Computed values

r2SCAN run on β-Bi₂O₃, +0.5% strain applied along the [110] axis finished: elastic strain energy = 0.016 meV per atom, σ (uniaxial, tension positive) = 0.376 GPa
PBEsol run on TaP in I4₁md, -0.8% strain applied along the [110] axis finished: elastic strain energy = 1.381 meV per atom, σ (uniaxial, tension positive) = -3.545 GPa
PBEsol run on Bi8Te3 in R-3m, -1.5% biaxial strain in the (0001) plane finished: elastic strain energy = 3.278 meV per atom, mean in-plane normal stress in the tension-positive convention = -1.020 GPa
Stillinger-Weber (force field) run on HgZn₃STe₃ in R3m, (0001) in-plane biaxial strain of +1.5% finished: elastic strain energy = 3.663 meV per atom, mean in-plane normal stress in the tension-positive convention = 1.376 GPa
MACE-MPA-0 (machine-learned potential) run on Pt₄Cu₃Al in I4/mmm, (001) in-plane biaxial strain of +2% finished: elastic strain energy = 4.034 meV per atom, mean in-plane normal stress in the tension-positive convention = 2.107 GPa
SevenNet-l3i5 (machine-learned potential) run on Sr₂Ni₆Sn in C2/m, -0.5% strain applied along the [100] axis finished: elastic strain energy = 0.081 meV per atom, σ (uniaxial, tension positive) = -0.305 GPa
PET-MAD-S 1.6 (machine-learned potential) run on NbAu₂ in P6/mmm, (112̄0) in-plane biaxial strain of -4.5% finished: elastic strain energy = 75.60 meV per atom, mean in-plane normal stress in the tension-positive convention = -18.27 GPa
PBEsol run on YSc₂Pd₃ in P4/mmm, +1.6% biaxial strain in (001), no Poisson relaxation (remark: doubtful) finished: elastic strain energy = 7.264 meV per atom
r2SCAN run on tetragonal CaTiO₃ perovskite, +1.6% strain applied along the [100] axis finished: elastic strain energy = 2.081 meV per atom, σ (uniaxial, tension positive) = 3.964 GPa
rev-vdW-DF2 run on Ga₄Al₄Te₃SeS₄ in P3m1, -4.5% strain applied along the [112̄0] axis finished: elastic strain energy = 14.16 meV per atom, σ (uniaxial, tension positive) = -4.047 GPa
PET-MAD-S 1.6 (machine-learned potential) run on GaAlP₂ in P3m1, (0001) in-plane biaxial strain of +2% finished: elastic strain energy = 9.360 meV per atom, mean in-plane normal stress in the tension-positive convention = 3.566 GPa
PBEsol run on Nb₄W₂Mo₃ in P3̄m1, (0001) in-plane biaxial strain of -1% finished: elastic strain energy = 3.492 meV per atom, mean in-plane normal stress in the tension-positive convention = -3.185 GPa